Task: estimate the CCSD(T)//ωB97X-D3(BJ) result for the gas-phase conversion of MoO2(NH2)Cl to MoO2(NH2)2 via protonolysis by NH3 with release of HCl (remark: the same calculation in ωB97M-V missed its lab check on activation energies; the saddle lies below the separated products; its basis overbinds saddles with such heavy atoms, so the barrier is probably too low).
Answer: activation enthalpy at 298 K relative to the separated reactants on the singlet surface 57.5 kJ mol⁻¹

Task: estimate the r2SCAN result for an In atom (bonded to 5 O at 2.08 to 2.25 Å) in amorphous InGaZnO_x (In/Ga/Zn molar ratio 2/1/2) (quenched sample no. 6, free of defects) (remark: such values missed their lab check, which had only other elements; a learned potential made the glass).
Answer: quadrupole coupling constant C_Q of ¹¹⁵In 124 MHz and EFG asymmetry parameter η 0.52